Simulation summary

| Crystal | Symmetry | System | Theory | Remark | Highest zone-center phonon frequency [cm⁻¹] |
|---|---|---|---|---|---|
| CsAgPbF<sub>6</sub> | P312 | at the lattice parameters of CsNaPbF<sub>6</sub> | PBEsol | without LO-TO splitting | 468 |
| MgSc<sub>2</sub>Cd | P4/mmm | - | r2SCAN | without LO-TO splitting | 275 |